With DFT (LDA), we obtain for CH3Cl in P21/c an effective mass of electrons of 1.28 mₑ.